Calculated properties

monoclinic HfPtS4 [P2/m], 2D form, 2 layers by MACE-MPA-0+D3(BJ) (machine-learned potential) (remark: doubtful: the cells may differ in a second way, such as a distortion that only some of them made, so their differences needn't come from the stated change) → energy of cleavage 0.6 J m⁻²
tetragonal CoNiSi4 [P4/mmm], V_Co^0 center, under -2% of biaxial strain in the (001) plane, 24-atom cell by PBEsol → mean density of states in a window of roughly ±0.4 eV centred on E_F 0.229 states/eV per atom
monoclinic TaMoS4 [C2/m] by r2SCAN+D3(BJ) → mean atomic volume 19 Å³ per atom
Cu4BiSb3S8 [Pm] by LDA → electron effective mass 0.56 m₀